DFT-r2SCAN predicts that the (110) surface of Hf3Te (space group I-4) has a work function φ of 3.91 eV.

DFT-r2SCAN predicts that the (1 1 0) surface plane of PdZrAs (space group Pmmn, #59) has a work function φ of 4.50 eV.

DFT-r2SCAN gives the (010) surface of Hf3CBi (space group Cmcm) a work function φ of 4.14 eV.

DFT-r2SCAN predicts that the (0 0 1) surface plane of Pb3Sr7N2 (space group I4/mmm, #139) has a work function φ of 3.26 eV.

r2SCAN+rVV10 predicts that the (20-21) surface plane of D019 Ir3W has a work function φ of 5.33 eV.

DFT-r2SCAN gives the (0 4 1) surface plane of PtMg2Ca (space group Cmcm, #63) a work function φ of 3.18 eV.

DFT-r2SCAN predicts that the (001) surface of La5N4 (space group Immm) has a work function φ of 2.67 eV.

DFT-r2SCAN predicts that the (212) surface of TmPt2Cu (space group P4/mmm) has a work function φ of 4.13 eV.

r2SCAN+rVV10 gives the (2 1 1) surface plane of IrTcTi2 (space group Fm-3m, #225) a work function φ of 3.82 eV.

DFT-r2SCAN gives the (3 0 1) surface plane of Pt8Lu (space group I4/mmm, #139) a work function φ of 5.08 eV.

r2SCAN+rVV10 gives the (1 0 0) surface plane of InMgSc3 (space group Cmcm, #63) a work function φ of 3.71 eV.

DFT-PBEsol gives the (012) surface of Y2GaSn (space group P21/m) a work function φ of 3.83 eV.